DFT results

[r2SCAN+SOC] Sr2In6Ge (space group P-3m1): D(E) averaged from about 0.2 eV below to about 0.2 eV above EF = 0.452 states/eV per atom
[WC] Zr4O2SbS (space group P-6m2): D(E) averaged from about 0.2 eV below to about 0.2 eV above EF = 0.509 states/eV per atom
[WC] Ag4CuIn3 (space group P2/m): D(E) averaged from about 0.2 eV below to about 0.2 eV above EF = 0.262 states/eV per atom
[vdW-DF3-opt1] Ag2CuRu2 (space group I4/mmm): D(E) averaged from about 0.2 eV below to about 0.2 eV above EF = 0.716 states/eV per atom
[vdW-DF2] La4PdAg3 (space group Pmm2), ε_biax = -0.75% in the (001) plane: D(E) averaged from about 0.2 eV below to about 0.2 eV above EF = 1.047 states/eV per atom
[PBEsol] Mn2Zr2CGe2 (space group I4/mmm): D(E) averaged from about 0.2 eV below to about 0.2 eV above EF = 0.638 states/eV per atom, spin polarisation near the Fermi level = -12.73 %, highest spin moment of any atom = 1.019 μB, spin-orbit-induced magnetic anisotropy energy (positive for an easy axis) = 0.032 meV atom⁻¹, magnetocrystalline anisotropy energy density (positive for an easy axis) = 0.369 MJ/m³, orbital part of the moment on the most strongly magnetic element = 0.014 μB
[PBEsol] VAu (space group P4/mmm), uniaxial strain ε = +1.5% along [001]: D(E) averaged from about 0.2 eV below to about 0.2 eV above EF = 1.191 states/eV per atom, Fermi-surface average of vF = 3.528 10⁵ m/s, strain energy Es = 1.122 meV atom⁻¹, uniaxial tensile stress (negative in compression) = 2.108 GPa
[PBEsol] La2Pd3CuAl4 (space group P-4m2) (remark: doubtful): D(E) averaged from about 0.2 eV below to about 0.2 eV above EF = 0.710 states/eV per atom
[WC] Sc5AuAg4 (space group P4/mmm): D(E) averaged from about 0.2 eV below to about 0.2 eV above EF = 0.871 states/eV per atom
[MS0] HfAuSi2 (space group P4/nmm): D(E) averaged from about 0.2 eV below to about 0.2 eV above EF = 0.388 states/eV per atom
[LDA] CuNi3S4 (space group P-43m): D(E) averaged from about 0.2 eV below to about 0.2 eV above EF = 0.893 states/eV per atom
[vdW-DF-C09] Pt5CuP (space group P4/mmm), biaxially strained by +1.5% in the (001) plane, cell otherwise fixed: D(E) averaged from about 0.2 eV below to about 0.2 eV above EF = 0.810 states/eV per atom, strain energy Es = 10.80 meV atom⁻¹, average of the two in-plane principal stresses (tension taken as positive) = 7.138 GPa